Computed values

* the reaction Al(CH3)3* → Al(CH3)2* + CH3* on Al-terminated RuAl(100) precovered with 1.9 dmbd per nm², 1.61 nm² cell, dmbd: 2,3-dimethylbutadiene: optB88-vdW//rev-vdW-DF2 (remark: the same calculation in rev-vdW-DF2 missed its lab check on clean surfaces' barriers) forward activation barrier from the adsorbed reactant 1.11 eV, Ea,app (from the gas-phase reactant) -0.08 eV
* reaction AlH(CH3)2* → AlH(CH3)* + CH3* on Al-terminated γ-TiAl(110) precovered with 8.8 Cl per nm², 1.37 nm² cell: RPBE//rev-vdW-DF2 (remark: the surface itself rearranges; the layer rearranges into a lower form than its reference; it may split as it lands; the layer has a lower arrangement that the search missed; counts from the reactant's rearranged layer; the top may be too high, as its layer is in a higher form than the reactant's; the search may have missed a lower arrangement of the layer; may include a further rebuilding of the surface; the layer is metastable) forward activation barrier from the adsorbed reactant 1.25 eV
* surface reaction CCHCCCHCHCC_ads → CCCHCHCC_ads + CHC_ads over Rh(100): RPBE//rev-vdW-DF2 (remark: the barrier may be too low, as DFT didn't follow the whole path) forward activation barrier from the adsorbed reactant 1.05 eV
* dissociation of adsorbed H2 into 2 H adatoms on Mo(321) with CH2CHCH2 preadsorbed at 2.7 nm⁻², 1.11 nm² cell: r2SCAN+rVV10//rev-vdW-DF2 (remark: the same calculation in rev-vdW-DF2 missed its lab check on clean surfaces' barriers) forward activation barrier from the adsorbed reactant 0.05 eV, reverse activation energy relative to the separately adsorbed products 1.41 eV, Ea,app (from the gas-phase reactant) -0.24 eV, transition-state destabilisation relative to the clean surface, both energies referenced to the gas (positive = less stable) 0.32 eV
* HCHO* → CH2* + O* step on the (0001) facet of Ru precovered with 1.3 DMBD per nm², 1.59 nm² cell, dmbd: 2,3-dimethylbutadiene: r2SCAN+rVV10//rev-vdW-DF2 (remark: the same calculation in rev-vdW-DF2 missed its lab check on clean surfaces' barriers) forward activation barrier from the adsorbed reactant 1.01 eV, reverse activation energy relative to the separately adsorbed products 2.24 eV
* SiH3SiHSiH3* dissociation to SiH3SiH* and SiH3* on the mixed Ni/Si termination of NiSi(010) (b < a < c setting): r2SCAN+rVV10//rev-vdW-DF2 (remark: the same calculation in rev-vdW-DF2 missed its lab check; the surface itself rearranges; an adsorbate has partly split) forward activation barrier from the adsorbed reactant 0.35 eV
* reaction SiH2Cl2* → SiHCl2* + H* on Si-terminated CoSi2(111) precovered with 2.7 Me-amd per nm², 1.49 nm² cell, Me-amd: N,N'-dimethylacetamidinate: optB88-vdW//rev-vdW-DF2 (remark: the same calculation in rev-vdW-DF2 missed its lab check on clean surfaces' barriers; the layer has a lower arrangement that the search missed) forward activation barrier from the adsorbed reactant 0.18 eV
* reaction AlH2(iPr-amd)* → AlH(iPr-amd)* + H* on Al/Cu-terminated η2-CuAl(001) (axes b < c < a), iPr-amd: N,N'-diisopropylacetamidinate: RPBE//rev-vdW-DF2 forward activation barrier from the adsorbed reactant 0.91 eV, Ea,app (from the gas-phase reactant) 0.42 eV
* the reaction cyclo[C(CH3)(SiCl2)CHCHCHCH]* → cyclo[C(CH3)(SiCl)CHCHCHCH]* + Cl* on Sc/Si-terminated ScSi(010) (axes c < a < b): r2SCAN+rVV10//rev-vdW-DF2 (remark: the same calculation in rev-vdW-DF2 missed its lab check; the saddle is mainly another motion than the bond's breaking; further bonds break past the saddle; the top lies below the separated reactants or products) forward activation barrier from the adsorbed reactant 0.04 eV
* the reaction Si2H6* → SiH3SiH2* + H* on Si-terminated tetragonal MoSi2(112) precovered with 9.7 CO per nm², 1.24 nm² cell: RPBE//rev-vdW-DF2 (remark: the surface itself rearranges; the layer has a lower arrangement that the search missed; the layer rearranges into a higher form than its reference, and a lower one may exist; may include a further rebuilding of the surface; a lower path may have been missed; the reactant is unbound in this method, so this means little; the top lies below the separated reactants or products) forward activation barrier from the adsorbed reactant 1.08 eV
* the reaction SiF3CH3* → CH3* + SiF3* on Si/Ti-terminated Ti5Si3(0001): r2SCAN+rVV10//rev-vdW-DF2 (remark: the same calculation in rev-vdW-DF2 missed its lab check; run without spin, with rev-vdW-DF2's change with spin added; the program warned about an electronic state) forward activation barrier from the adsorbed reactant 1.02 eV, Ea,app (from the gas-phase reactant) -0.50 eV
* dissociation of adsorbed H2 into 2 H adatoms on Ir(211) with CH2CHCH2 preadsorbed at 1.8 nm⁻², 1.09 nm² cell: r2SCAN+rVV10//rev-vdW-DF2 (remark: the same calculation in rev-vdW-DF2 missed its lab check on clean surfaces' barriers; it may split as it lands; the saddle is mainly another motion than the bond's breaking) forward activation barrier from the adsorbed reactant 0.15 eV
* Al–Cl bond cleavage in Al(N(CH3)2)Cl* to give Al(N(CH3)2)* and Cl* on Al-terminated NiAl(100): RPBE//rev-vdW-DF2 forward activation barrier from the adsorbed reactant 0.75 eV
* MoO2Cl2* → MoOCl2* + O* on I-precovered, Si-terminated Mo3Si(110) (5.9 I/nm²), 1.35 nm² cell: RPBE//rev-vdW-DF2 (remark: the barrier may be far too high, as the path may not begin at the reactant's lowest pose; the saddle has no imaginary mode on a rigid slab; the layer rearranges into a higher form than its reference, and a lower one may exist; the reactant is unbound in this method, so this means little) forward activation barrier from the adsorbed reactant 0.97 eV
* reaction Co(Me-amd)2* → Co(CH3NC(CH3)NCH2)(Me-amd)* + H* on Co/Si-terminated CoSi(100) precovered with 2.6 N(CH3)2 per nm², 1.56 nm² cell, Me-amd: N,N'-dimethylacetamidinate: r2SCAN+rVV10//rev-vdW-DF2 (remark: the same calculation in rev-vdW-DF2 missed its lab check on clean surfaces' barriers; the energy of spin polarization is rev-vdW-DF2's; the slab's lower magnetic state isn't used; may be bound too weakly, as this method favours another spin) forward activation barrier from the adsorbed reactant 0.80 eV
* surface reaction CH3N(C)CH2CN(CH)CH3_ads → CH3N(C)CH2CNCH3_ads + CH_ads over Co(0001): rev-vdW-DF2 (remark: this method missed its lab check) forward activation barrier from the adsorbed reactant 0.54 eV
* Al(acac)(CH3)* = Al(CH3)* + acac* on Ni2Al3(10-11) (Al-terminated), acac: acetylacetonate: RPBE//rev-vdW-DF2 (remark: the barrier may be too low, as DFT didn't follow the whole path; DFT didn't follow the whole path) forward activation barrier from the adsorbed reactant 0.86 eV
* the reaction CH3CH2CH3* → CH3CH2CH2* + H* on Al/Cu-terminated θ-CuAl2(101): r2SCAN+rVV10//rev-vdW-DF2 (remark: the same calculation in rev-vdW-DF2 missed its lab check) forward activation barrier from the adsorbed reactant 1.49 eV, Ea,app (from the gas-phase reactant) 1.21 eV
* reaction HfH(cyclo[CCHCHCHCH])(NH)Cl* → HfH(cyclo[CCHCHCHCH])(NH)* + Cl* on Hf/N-terminated HfN(100): optB88-vdW//rev-vdW-DF2 (remark: the same calculation in rev-vdW-DF2 missed its lab check) forward activation barrier from the adsorbed reactant 0.35 eV
* SiH3Cl(ads) → SiH2Cl(ads) + H(ads) on Si-terminated NbSi2(10-12), N(CH3)2-precovered at 3.9 nm⁻², 1.53 nm² cell: RPBE//rev-vdW-DF2 (remark: an adsorbed state may be short-lived; the layer rearranges into a higher form than its reference, and a lower one may exist; the reactant is unbound in this method, so this means little) forward activation barrier from the adsorbed reactant 0.70 eV